formula	system	theory	remark	result
pristine Cu(111)	reaction HfCp2Me2 → Hf(C5H5)2Me* + Me* (HfCp2Me2 = bis(cyclopentadienyl)dimethylhafnium) at a full inhibitor layer of pyridine (bound by pyridine → C5H4N* + ½ H2; 4.7 per nm²), less one molecule per cell,, cell footprint 1.48 nm², gas pressure set to 10 Pa	transition-state theory on r²SCAN+rVV10	not checked against measurements; from a constrained structure, not a true saddle; its electronic state is in doubt; with estimated vibrations	Arrhenius activation energy of the reaction from the adsorbed state (250 °C) 1.70 eV; log10 of the prefactor of the reaction from the adsorbed state in s⁻¹ (250 °C) 12.0; log10 of the rate constant of the reaction from the adsorbed state in s⁻¹ (250 °C) -4.3; log10 of the reverse rate constant in s⁻¹ (250 °C) 4.1; log10 of the forward rate per site in s⁻¹, ignoring the reverse reaction (250 °C) -12.1
non-crystalline SiO2 with 4.1 surface OH groups per square nanometer	bis(hexafluoroacetylacetonato)copper adsorbed on a full inhibitor layer of (dimethylamino)trimethylsilane (bound by SiMe3(NMe2) + H* → SiC3H9* + C2H7N; 2.8 per nm²), less one molecule per cell,, surface cell area 1.45 nm²	transition-state theory on ωB97M-V//r²SCAN+rVV10	not checked against measurements; one patch of a glass that a learned potential made; the slab has a lower form; with estimated vibrations	Arrhenius activation energy of molecular desorption (250 °C) 0.91 eV; log10 of the rate constant of molecular desorption in s⁻¹ (150 °C) 7.6; log10 of the rate constant of molecular desorption in s⁻¹ (250 °C) 9.7; log10 of the rate constant of molecular desorption in s⁻¹ (350 °C) 11.1
bare W(110)	reaction HfCp(NMe2)3 → C11H22HfN3* + H* (by C-H scission; HfCp(NMe2)3 = (cyclopentadienyl)tris(dimethylamido)hafnium) at a full inhibitor layer of butyltrihydroxysilane (bound by Si(nBu)(OH)3 → SiC4H11O3* + ½ H2; 5.4 per nm²), 1.48 nm² cell, gas at 10 Pa	transition-state theory on optB88-vdW//r²SCAN+rVV10	not checked against measurements; a surface atom is drawn up, over an unknown barrier; from a constrained structure, not a true saddle; its electronic state is in doubt; with estimated vibrations	log10 of the rate constant of the reaction from the adsorbed state in s⁻¹ (250 °C) -84.4
bare amorphous HfO2 substrate	reaction Hf(NMe2)4 → Hf(NMe2)3* + NMe2* (Hf(NMe2)4 = tetrakis(dimethylamido)hafnium) at a full inhibitor layer of butanethiol (bound by BuSH → C4H9S* + H*; 0.8 per nm²), surface cell area 1.19 nm²	r²SCAN+rVV10	not checked against measurements; an unconfirmed saddle; one patch of a glass that a learned potential made	transition-state energy (relative to the separated reactants) -1.95 eV; activation barrier (from the adsorbed state) 1.31 eV; shift of the transition-state energy by the inhibitor (inhibited less uninhibited surface, each at its best site) 1.54 eV
(0001)-oriented Ru with a (2×2) superstructure of hcp-bound O (one O per four surface Ru atoms)	reaction MoCl5 → MoCl4* + Cl* at a full inhibitor layer of (dimethylamino)trimethylsilane (bound by SiMe3(NMe2) → SiC3H9* + C2H6N*; 1.1 per nm²), surface cell area 1.76 nm²	rev-vdW-DF2//r²SCAN+rVV10	not checked against measurements; the inhibitors move aside, over an unknown barrier	transition-state energy (relative to the separated reactants) -3.13 eV; activation barrier (from the adsorbed state) 0.39 eV; shift of the transition-state energy by the inhibitor (inhibited less uninhibited surface, each at its best site) 0.35 eV; reaction energy (from the separated reactants to the adsorbed products) -3.90 eV
TiN(100) (clean surface)	reaction [C3H4F3S]* + Ru(EtCp)2 → EtCp* + [C3H4F3S]Ru(EtCp) (Ru(EtCp)2 = bis(ethylcyclopentadienyl)ruthenium) at a full inhibitor layer of CF3C2H4SH (bound by CF3C2H4SH → C3H4SF3* + ½ H2; 5.6 per nm²), surface cell area 1.78 nm²	optB88-vdW//r²SCAN+rVV10	not checked against measurements; from a constrained structure, not a true saddle	transition-state energy (relative to the separated reactants) 11.73 eV; activation barrier (from the adsorbed state) 12.67 eV
amorphous WO3 with 4.1 × 10¹⁴ OH/cm² (model of W native oxide)	MoCl5 adsorbed on a full inhibitor layer of trimethoxy(propyl)silane (bound by Si(nPr)(OMe)3 + H* → SiC5H13O2* + CH4O; 2.0 per nm²), less one molecule per cell,, cell footprint 1.46 nm², gas pressure set to 10 Pa	transition-state theory on rev-vdW-DF2//r²SCAN+rVV10	not checked against measurements; one patch of a glass that a learned potential made; with estimated vibrations	log10 of the equilibrium fractional coverage by the intact molecule, ignoring reactions (400 °C) -7.5
non-crystalline Al2O3 with 7.2 surface OH groups per square nanometer	reaction C4H7O2* + H2 → nPrCOOH + H* at a full inhibitor layer of butanoic acid (bound by nPrCOOH + OH* → C4H7O2* + H2O; 4.5 per nm²), surface cell area 1.11 nm²	r²SCAN+rVV10	one patch of a glass that a learned potential made; the reference surface relaxed to a lower form; the slab has a lower form	H-O distance at the transition state (a bond that the reaction forms) 1.19 Å; H-Al distance at the transition state (a bond that the reaction forms) 1.78 Å; H-H distance at the transition state (a bond that the reaction breaks) 1.07 Å; O-Al distance at the transition state (a bond that the reaction breaks) 2.11 Å; lower bound on the transition state's imaginary frequency 843 cm-1; zero-point correction to the transition-state energy (relative to the separated reactants) 0.15 eV
NH2/NH-terminated amorphous Si3N4 (4.3 NH2/nm², 4.3 NH/nm²)	reaction N-H* + Mn(iPr-amd)2 → N-Mn(iPr-amd)* + HiPr-amd (Mn(iPr-amd)2 = bis(N,N'-diisopropylacetamidinato)manganese), surface cell area 2.33 nm²	HSE06-D3(BJ)//r²SCAN+rVV10	not checked against measurements; its edge-sharing tetrahedra may be unusually reactive; one patch of a glass that a learned potential made; the slab has a lower form	reaction energy (from the separated reactants to the adsorbed products) -1.50 eV; reaction energy (from the separated reactants to the separated products) -0.14 eV; reaction energy (from the separated reactants to the separated products, with the surface annealed) -0.25 eV; desorption energy of the gaseous product 1.37 eV
amorphous MoO3 with 4.1 OH per nm² (a model of molybdenum's native oxide), carrying the product of Ru(dmbd)(CO)3 → Ru(dmbd)(CO)2* + CO	reaction Ru(dmbd)(CO)2* + H2 → RuH(dmbd)(CO)2* + H* (with that H on an atom that held the fragment), 1.46 nm² cell, gas at 10 Pa	transition-state theory on rev-vdW-DF2//r²SCAN+rVV10	not checked against measurements; from a constrained structure, not a true saddle; its electronic state is in doubt; one patch of a glass that a learned potential made; the precursor's own reaction is doubtful; the reference surface relaxed to a lower form; with estimated vibrations	log10 of the reverse rate constant in s⁻¹ (250 °C) 1.6
non-crystalline TiO2 with 4.1 surface OH groups per square nanometer	TiCl4 adsorbed on a full inhibitor layer of acetylacetone (enol) (bound by Hacac + OH* → C5H7O2* + H2O; 2.0 per nm²), surface cell area 1.46 nm²	transition-state theory on rev-vdW-DF2//r²SCAN+rVV10	not checked against measurements; one patch of a glass that a learned potential made; with estimated vibrations	Arrhenius activation energy of molecular desorption (250 °C) 0.92 eV; log10 of the rate constant of molecular desorption in s⁻¹ (150 °C) 6.6; log10 of the rate constant of molecular desorption in s⁻¹ (250 °C) 8.7; log10 of the rate constant of molecular desorption in s⁻¹ (350 °C) 10.1